Q: What does CCSD(T)//ωB97X-D3(BJ) give for the appearance of H⁺ from gaseous CaH2 under electron impact (co-products: CaH + 2 e⁻) (remark: not checked against measurements)?
A: The thermochemical threshold energy at 0 K is 16.20 eV.

Q: What does PBE0-D3(BJ)//ωB97X-D3(BJ) give for the gas-phase dissociative ionization e⁻ + RhI(CO)3 → Rh(CO)3 + I⁺ + 2 e⁻ (remark: not checked against measurements; includes a large, rough spin-orbit shift)?
A: The thermochemical threshold energy at 0 K is 13.09 eV.

Task: estimate the r2SCAN-D4//ωB97X-D3(BJ) result for the gas-phase ion-pair formation e⁻ + CF3CH2OCF2CHF2 → CHF2CF2O⁻ + CF3CH2⁺ (rearranged) + e⁻ (parent molecule: 1,1,2,2-tetrafluoroethyl 2,2,2-trifluoroethyl ether) (remark: not checked against measurements).
Answer: thermochemical threshold energy at 0 K 8.41 eV

Q: What does ωB97M-V//ωB97X-D3(BJ) give for the gas-phase dissociative ionization e⁻ + MoCl2(PMe3) → MoCl2⁺ + PMe3 + 2 e⁻ (remark: not checked against measurements)?
A: The thermochemical threshold energy at 0 K is 10.47 eV.

Task: estimate the PBE0-D3(BJ)//ωB97X-D3(BJ) result for the gas-phase ion-pair formation e⁻ + ZrCl(OH)2 → Zr(OH)2⁺ + Cl⁻ + e⁻ (remark: not checked against measurements).
Answer: thermochemical threshold energy at 0 K 8.00 eV

Q: What does CCSD(T)//ωB97X-D3(BJ) give for the gas-phase dissociative ionization e⁻ + BOCl2 → BCl2⁺ + O + 2 e⁻ (remark: not checked against measurements)?
A: The thermochemical threshold energy at 0 K is 13.08 eV.

Q: What does r2SCAN-D4//ωB97X-D3(BJ) give for the gas-phase dissociative ionization e⁻ + NiCp(allyl) → Ni(allyl)⁺ + Cp + 2 e⁻ (remark: not checked against measurements)?
A: The thermochemical threshold energy at 0 K is 10.82 eV.

Q: What does B2GP-PLYP-D3(BJ)//ωB97X-D3(BJ) give for the gas-phase ion-pair formation e⁻ + IrCp(C2H4) → IrCp⁻ + C2H4⁺ + e⁻ (remark: not checked against measurements)?
A: The thermochemical threshold energy at 0 K is 12.27 eV.

Q: What does PBE0-D3(BJ)//ωB97X-D3(BJ) give for the gas-phase dissociative ionization e⁻ + GaH(OiPr) → GaH⁺ + OiPr + 2 e⁻ (remark: not checked against measurements)?
A: The thermochemical threshold energy at 0 K is 10.70 eV.

Q: What does CCSD(T)//ωB97X-D3(BJ) give for the gas-phase dissociative ionization e⁻ + SeH(SMe) → Se(SMe)⁺ + H + 2 e⁻ (remark: not checked against measurements; spin-contaminated)?
A: The thermochemical threshold energy at 0 K is 11.22 eV.

Task: estimate the ωB97M-V//ωB97X-D3(BJ) result for the gas-phase dissociative electron attachment e⁻ + BCl2(NEt2) → BCl(NEt2)⁻ + Cl (remark: not checked against measurements).
Answer: thermochemical threshold energy at 0 K 4.61 eV

Q: What does PBE0-D3(BJ)//ωB97X-D3(BJ) give for the gas-phase dissociative ionization e⁻ + GaMeI → GaI + CH3⁺ + 2 e⁻ (remark: not checked against measurements)?
A: The thermochemical threshold energy at 0 K is 10.98 eV.